DFT results

PBEsol run on Mg2ZnCd2S5 [Imm2] finished: heat of formation = -0.99 eV/atom